DFT results

When vacancy-assisted Hf migration in cubic AuAl2 (Fm-3m, no. 225) (Al-substitutional, in a pair with V_Al, rich limits at Δμ_i = 0 or zero vacancy formation energy, whichever is reached first, without other compounds) is calculated with optB86b-vdW on r2SCAN geometries (remark: the same calculation in r2SCAN missed its lab check; diffusion in real samples may be far faster), the Q with thermal equilibrium vacancies (Au-rich limit) is 1.90 eV and the Q with thermal equilibrium vacancies (Al-rich limit) is 2.56 eV.
We ran r2SCAN + T-matrix on N_i in 4H-SiC (P63mc, no. 186) (4H polytype, neutral, 1 unpaired electron(s)) (remark: not checked against measurements; leaves out scattering by the defect's spin or reorientation) and found that its frequency of the lowest phonon-scattering resonance, sharp or broad, determined from scattering phase shifts is 6.6 THz.